Calculated properties

Compound	Symmetry	Functional	Result
CrMnIr2	Pmm2	r²SCAN	calculated band gap with spin-orbit coupling 0.00 eV
MgInF3	Pm-3m	r²SCAN	elastic constant (C11) 123 GPa; elastic constant (C12) 55.8 GPa; elastic constant (C44) 42.4 GPa